Simulation summary

| Formula | System | Theory | Remark | BE(O 1s) relative to E_vac of the surface prior to adsorption (single-line experimental calibration) [eV] | ΔEB(O 1s) relative to the substrate line [eV] |
|---|---|---|---|---|---|
| (101) surface of α-cristobalite SiO2 with a single-silanol density of 4.9 nm⁻² | surface O atom (bonded to Si, and to Mo of the adsorbate; 0.3 Å below the adsorbate-free surface's top heavy atom) beside the adsorbed product of the step O-Mo(NMe2)3* → O-MoH(NMe2)2* + MeN=CH2 (earlier: Mo(NMe2)4 binds at O-H and loses NMe2 as HNMe2), coverage = 0.61/nm2 | PBEsol ΔSCF on r2SCAN+rVV10 geometries | its lab check passed, but had no case like this; not fully relaxed in its magnetic state; the product may have lower forms | 536.92 | -1.02 |
| hydroxylated α-Al2O3(0001), with 15.3 bridging OH per nm² | O atom (in C8H8O2Ru; bonded to C; one of 2 alike) of the adsorbed product of the step Ru(chd)(CO)3 → Ru(chd)(CO)2* + CO (chd = 1,3-cyclohexadiene), coverage 0.73 per nm² | PBEsol ΔSCF on r2SCAN+rVV10 geometries | its lab check passed, but had no case like this; the product may have lower forms | 537.32 | 2.98 |
| hydroxylated monoclinic HfO2(-111) surface (2.3 terminal OH/nm², 2.3 bridging OH/nm²) | surface O atom (bonded to 3 Hf, and to Mo of the adsorbate; 1.1 Å below the adsorbate-free surface's top heavy atom) beside intact adsorbed MoO2Cl2, coverage = 0.76/nm2 | HSE06 ΔSCF on r2SCAN+rVV10 geometries | its lab check passed, but had no case like this | 535.52 | 0.32 |